Mo$_3$Ru$_2$Nb$_3$ (Immm, no. 71) by MACE-MPA-0 (machine-learned potential) → shear modulus (Hill average) 85.69 GPa, Young's modulus (Hill average) 233.0 GPa, Poisson's ratio (Hill average) 0.359, longitudinal speed of sound in a polycrystal 6.282 km/s, transverse speed of sound in a polycrystal 2.944 km/s, elastic Debye temperature 390.4 K
Ir$_4$Ru$_5$Nb$_3$ (Pmmm, no. 47), on the lattice of Nb3Ru5Co4 by MACE-MPA-0 (machine-learned potential) → shear modulus (Hill average) 192.6 GPa, Young's modulus (Hill average) 511.0 GPa, Poisson's ratio (Hill average) 0.326, longitudinal speed of sound in a polycrystal 6.910 km/s, transverse speed of sound in a polycrystal 3.508 km/s, elastic Debye temperature 488.9 K